Computed values

| crystal | space group | case | observed | theory | remark | result |
|---|---|---|---|---|---|---|
| dinickel silicide | Pnma | (102) face, outer planes as cut: Ni2/Ni/Ni/Si at depths of 0.0/0.5/0.9/1.1 Å, axes: 5.0 × 3.7 × 7.0 Å | Ni2Si (Pnma): work function 4.94 eV | rev-vdW-DF2 | not checked against measurements | electron work function 4.9 eV |
| clean W(110) | - | reaction [C5H7O2]* + MoO2Cl2 → Cl* + [C5H7O2]MoO2Cl* at a full inhibitor layer of acetylacetone (enol) (bound by Hacac → C5H7O2* + ½ H2; 2.7 per nm²), 1.48 nm² of surface per supercell | - | optB88-vdW//r²SCAN+rVV10 | not checked against measurements; an unconfirmed saddle; the top may be a constrained point on the way into the layer | ΔE‡ relative to the separated reactants 0.37 eV; surface reaction barrier starting from the adsorbed state 1.06 eV |
| Cr(CO)₆ on amorphous Al₂O₃ with 7.2 OH/nm² | - | non-dissociative adsorption, θ = 0.90 nm⁻² | - | r²SCAN+rVV10 | not checked against measurements; one small patch, and a learned potential made the glass; the surface is metastable, as it has a lower form; a bond of the surface opens | E_ads (negative for stable adsorption) -0.81 eV |
| Si–O bond scission in aqueous Si(OSiH₃)(OH)₂-OSiH₃, a molecular model of SiO₂, by H2O with the aid of HF | - | associative pathway, 3 additional explicit waters, etchant concentration 1 mol/L | - | B3LYP-D4/C-PCM | this method missed its lab check | Gibbs free energy at 25 °C of the upper point relative to the lower point (points taken from the ωB97M-V barrier) 95.0 kJ/mol |